PBEsol on rescaled r2SCAN geometries predicts that vacancy-trapped fluorine in osmium (Os) [P63/mmc, No. 194] (equilibrium vacancies, 1 bar HF + 1 bar H2, compound formation excluded) (remark: not checked against measurements) has a log10 of the equilibrium concentration of dissolved F in atoms per host atom at 100 °C of -85.5, a log10 of the equilibrium concentration of dissolved F in atoms per host atom at 400 °C of -49.3 and a log10 of the equilibrium concentration of dissolved F in atoms per host atom at 800 °C of -32.4.
r2SCAN predicts that vacancy-trapped fluorine in palladium (Pd) [Fm-3m, No. 225] (equilibrated vacancies, P_F2 = 1 bar, provided no compound phase forms) (remark: not checked against measurements; run without spin, though r2SCAN would give the crystal moments; beyond the dilute limit, so only a formal value) has a log10 of the equilibrium concentration of dissolved F in atoms per host atom at 100 °C of -0.2, a log10 of the equilibrium concentration of dissolved F in atoms per host atom at 400 °C of -0.9 and a log10 of the equilibrium concentration of dissolved F in atoms per host atom at 800 °C of -1.2.
r2SCAN gives F at an interstitial site (F_i) in vanadium(III) nitride (VN) [P-6m2, No. 187] (HF/H2 atmosphere at 1 bar per gas, in the absence of compound formation) (remark: not checked against measurements) a log10 of the equilibrium concentration of dissolved F in atoms per host atom at 100 °C of -69.5, a log10 of the equilibrium concentration of dissolved F in atoms per host atom at 400 °C of -41.0 and a log10 of the equilibrium concentration of dissolved F in atoms per host atom at 800 °C of -27.8.
r2SCAN predicts that F at an interstitial site (F_i) in rhenium (Re) [P63/mmc, No. 194] (HF/H2 atmosphere at 1 bar per gas, in the absence of compound formation) (remark: not checked against measurements) has a log10 of the equilibrium concentration of dissolved F in atoms per host atom at 100 °C of -66.2, a log10 of the equilibrium concentration of dissolved F in atoms per host atom at 400 °C of -38.8 and a log10 of the equilibrium concentration of dissolved F in atoms per host atom at 800 °C of -26.1.
PBEsol on rescaled r2SCAN geometries predicts that F at an interstitial site (F_i) in zirconium(IV) carbide (ZrC) [Fm-3m, No. 225] (F on the C site with the host atom pushed off it, p(HF) = p(H2) = 1 bar, assuming no compound formation) (remark: not checked against measurements) has a log10 of the equilibrium concentration of dissolved F in atoms per host atom at 100 °C of -31.7, a log10 of the equilibrium concentration of dissolved F in atoms per host atom at 400 °C of -19.1 and a log10 of the equilibrium concentration of dissolved F in atoms per host atom at 800 °C of -13.1.
r2SCAN+rVV10 on rescaled r2SCAN geometries predicts that interstitial F in HfC [Fm-3m] (F takes a site of C and pushes that atom out, under 1 bar each of HF and H2, if no compound forms) (remark: not checked against measurements) has a log10 of the equilibrium concentration of dissolved F in atoms per host atom at 100 °C of -42.4, a log10 of the equilibrium concentration of dissolved F in atoms per host atom at 400 °C of -25.0 and a log10 of the equilibrium concentration of dissolved F in atoms per host atom at 800 °C of -16.8.